Mn6Fe3CoNi2 (Cm) by hybrid DFT (HSE06) (remark: doubtful: it includes the strain energy of another functional's geometry) -> energy relative to the composition-weighted average of Mn2FeNi and Mn2FeCo in their Cm forms -929.2 meV atom⁻¹
triclinic V2Ni13 intermetallic (P-1) by DFT (LDA) -> density of states within about 0.4 eV of the Fermi energy 1.325 states/eV per atom
tetragonal strontium silver copper antimonide (Sr2AgCu3Sb4) (P-4m2), neutral copper vacancy defect (Vac_{Cu}) (4-fold site), pure-element reservoirs, 30-atom supercell by optB88-vdW (remark: doubtful: it includes the strain energy of another functional's geometry) -> ΔE_f 0.08 eV
monoclinic Sr2ZnIn2 intermetallic (C2/m), lithium incorporated on the zinc sublattice (Li_{Zn}), 1 of 6 replaced by r²SCAN+D3(BJ) -> substitution energy E_sub 0.21 eV
monoclinic Ge3O8Sn (C2/m), iron incorporated on the germanium sublattice (Fe_{Ge}) (site 2 of 2), 1 of 9 replaced by hybrid DFT (HSE06) -> unit-cell edge length a 9.018 Å, b 5.872 Å, lattice parameter c 4.536 Å, mean dopant-site bond length (CN = 6) 1.921 Å, ΔV_atom/V_atom 0.897 %
tetragonal Ir2InGa intermetallic (P4/mmm), (110)-oriented surface, 8.4-Å-thick slab by DFT (r2SCAN) -> E_vac − E_F 4.84 eV
tetragonal rubidium silver bismuth chloride (Rb2AgBiCl6) (I4/m), oxygen incorporated on the chlorine sublattice (O_{Cl}) (4-fold site), 1 of 18 replaced by hybrid DFT (HSE06) -> calculated highest occupied to lowest unoccupied eigenvalue gap 0.000 eV
Sr4RhAg intermetallic, slab cut parallel to the (010) plane, ≈14-Å-thick layer, indices in the ordered crystal's lattice basis by DFT (r2SCAN) -> density of states within about 0.2 eV of the Fermi energy 0.635 states/eV per atom
orthorhombic calcium platinum gallium phosphide (Ca2Pt7GaP3) (F222), antimony incorporated on the phosphorus sublattice (Sb_{P}) (4-fold site), 1 of 12 replaced by hybrid DFT (HSE06) -> substitution energy E_sub 1.65 eV
monoclinic iron niobium oxide (Fe2Nb2O7) (C2/m) by DFT (r2SCAN) -> net spin moment 0.73 μB per atom
tetragonal Sc3RuAg2 intermetallic (P4/mmm), neutral scandium vacancy defect (Vac_{Sc}) (14-fold site), pure-element reservoirs, 24-atom supercell by DFT-PBEsol -> ΔE_f 1.97 eV
tetragonal C2Ge3 (I-4m2), neutral germanium vacancy defect (Vac_{Ge}) (site 1 of 4), 50-site supercell, μ_Ge at the Ge-rich limit by SevenNet-0 (machine-learned potential) (remark: doubtful: it relaxed to a cell whose proportions differ from the given one's by over 8%) -> ΔE_f 5.33 eV